Task: estimate the SOGGA result for AgSbH6 (I4/mmm).
Answer: cell volume per atom 12.7 A^3/atom